- ScZrCoSi2 (space group C2/m), (010) surface, 7.7 Å film: HSEsol electron work function 4.31 eV
- NaTlO (space group Pmmn), point defect Pb(Tl), 1 out of 8: LDA (remark: doubtful: the moment doesn't fit the electron count, so bands are partly filled on this k-mesh) total spin moment m_s of the cell 0.555 Bohr magnetons, max. atomic spin moment m_s 0.253 Bohr magnetons
- ZnTe (space group R-3m), sheet, 3L: HSE06+D3 cleavage energy 0.22 J/m^2
- Ir7Ga (space group Fm-3m): r²SCAN+SOC enthalpy of formation -0.08 eV per atom